adsorbed SiCl2 on the Si0.5Ge0.5(100)-2×1 surface with singly H-terminated dimers (one H per dimer atom), non-dissociative adsorption, θ = 0.82 nm⁻² by r²SCAN+rVV10 (remark: one random arrangement of the alloy; at best metastable, as a reacted form is lower in r2SCAN+rVV10) => net Bader charge of the adsorbate -0.05 e, vacuum level shift upon adsorption 0.28 eV
NiF2(110), reaction Ni* + 2 F* → Ni vacancy + NiF2(g) at a top Ni atom (originally bonded to 5 F), 1.20 nm² cell by r²SCAN+rVV10 (remark: not checked against measurements) => energy cost of releasing the etch product from the surface into the gas phase 5.63 eV